Task: estimate the MS-B86bl result for Y3AgZn2 in P4/mmm.
Answer: density of states within about 0.2 eV of the Fermi level 0.826 states/eV per atom

Q: What does rMS-RPBEl give for InSnSb in P3m1?
A: The density of states within about 0.2 eV of the Fermi level is 0.399 states/eV per atom and the mean Fermi velocity is 8.678 10⁵ m/s.

Q: What does vdW-DF-C09 give for a nanosheet of CrSb3S8 in R-3m (2L)?
A: The density of states within about 0.2 eV of the Fermi level is 0.302 states/eV per atom, the spin polarisation near the Fermi level is -11.20 % and the largest spin moment on one atom is 1.916 μB.

Q: What does LDA+SOC give for the (111) surface of UGe3 in Pm-3m (4.8 Å film)?
A: The density of states within about 0.2 eV of the Fermi level is 2.523 states/eV per atom.